Compound; Functional; Remark; Thermochemical threshold at 0 K [eV]
the gas-phase dissociative electron attachment e⁻ + HfCpMe2 → HfCpMe⁻ + CH3; B2GP-PLYP-D3(BJ)//ωB97X-D3(BJ); "not checked against measurements; spin-contaminated"; 2.71
ion-pair production in the gas phase (e + IrOBr → IrBr⁺ + O⁻ + e); ωB97M-V//ωB97X-D3(BJ); "not checked against measurements; unsure, as CCSD(T) disagrees"; 12.24
electron-induced loss of a singly charged fluorine cation from gas-phase PdF4 leaving neutral PdF3 and 2 free electrons; ωB97M-V//ωB97X-D3(BJ); not checked against measurements; 18.84
dissociative electron ionisation of an isolated MoOS molecule into MoO⁺, atomic sulfur and 2 outgoing electrons; CCSD(T)//ωB97X-D3(BJ); "not checked against measurements; some of this molecule's thresholds have a large triples correction; a ground state's spin is unsure"; 12.22